Computed values

When ordered SnS₀.₅Se₁.₅ in P3̄m1 (P3̄m1 ordered phase, 25% dissimilar pairs) is calculated with r2SCAN+D3(BJ), the total energy with respect to the P3m1-ordered phase is 0.155 meV per atom.

We ran Stillinger-Weber (force field) on ordered ZnSe₀.₅Te₀.₅ in Pmn2₁ (Pm ordered phase, 50% dissimilar pairs) and found that its total energy with respect to the P3m1-ordered phase is -5.727 meV per atom.

When ordered WS₁.₅Se₀.₅ in P3̄m1 (P3̄m1 ordered phase, 5% dissimilar pairs) is calculated with PBE+D3(BJ), the total energy with respect to the P3m1-ordered phase is 1.090 meV per atom.

When WSSe in P-3m1 (P-3m1 order with 10% unlike pairs) is calculated with DFT (LDA) (remark: doubtful: it includes the strain energy of another functional's geometry), the total energy with respect to the P3m1-ordered phase is -0.283 meV per atom.

When HfNb₂Mo₃N₆ in P6̄m2 (P6̄m2 ordered phase, 0% dissimilar pairs) is calculated with DFT-PBE (remark: doubtful: it includes the strain energy of another functional's geometry), the total energy with respect to the P3m1-ordered phase is -7.622 meV per atom.

We ran PET-MAD-S 1.6 (machine-learned potential) on ordered Al₀.₅Ga₀.₅As in P1 and found that its total energy with respect to the P3m1-ordered phase is 1.080 meV per atom.

We ran revPBE on MgNiO2 in P-3m1 (remark: doubtful: it includes the strain energy of another functional's geometry) and found that its total energy with respect to the P3m1-ordered phase is 20.96 meV per atom.

We ran r2SCAN+D3(BJ)-ATM on Mo2SSe3 in P-6m2 and found that its total energy with respect to the P3m1-ordered phase is 0.908 meV per atom.

When Au3In4Sn2 in P-3m1 (P-3m1 order with 33% unlike pairs) is calculated with DFT-PBEsol (remark: doubtful), the total energy with respect to the P3m1-ordered phase is 1.579 meV per atom.

When PtSSe in Cm (Cm order) is calculated with PET-OMat-S (machine-learned potential) (remark: doubtful: it includes the strain energy of another functional's geometry), the total energy with respect to the P3m1-ordered phase is -6.399 meV per atom.

We ran DFT (LDA) on Al₄Te₂SeS in P3 (remark: doubtful: it includes the strain energy of another functional's geometry) and found that its total energy with respect to the P3m1-ordered phase is -3.946 meV per atom.

We ran optB88-vdW on ZrTiVN₃ in P3̄m1 (P3̄m1 ordered phase, 0% dissimilar pairs) (remark: doubtful: it includes the strain energy of another functional's geometry) and found that its total energy with respect to the P3m1-ordered phase is 1.080 meV per atom.

When ordered HfS₀.₅Se₁.₅ in P3̄m1 (P3̄m1 ordered phase, 25% dissimilar pairs) is calculated with DFT (LDA) (remark: doubtful: it includes the strain energy of another functional's geometry), the total energy with respect to the P3m1-ordered phase is 0.131 meV per atom.

We ran DFT (LDA) on HfMoN₂ in P3̄m1 (P3̄m1 ordered phase, 8% dissimilar pairs) (remark: doubtful: it includes the strain energy of another functional's geometry) and found that its total energy with respect to the P3m1-ordered phase is 12.37 meV per atom.

We ran SevenNet-l3i5 (machine-learned potential) on ZrNb3C2N2 in P-3m1 (P-3m1 order with 12% unlike pairs) and found that its total energy with respect to the P3m1-ordered phase is 29.97 meV per atom.

When ordered HfS₁.₂Se₀.₈ in P3̄m1 (P3̄m1 ordered phase, 40% dissimilar pairs) is calculated with PBE+D3(BJ), the total energy with respect to the P3m1-ordered phase is -2.098 meV per atom.